Simulation summary

non-crystalline In0.48Sn0.2W0.2Zn0.12Ox by r2SCAN with HSE06's shift (remark: a learned potential made the glass) → calculated Tauc optical gap 3.280 eV, optical constant n at 633 nm 2.058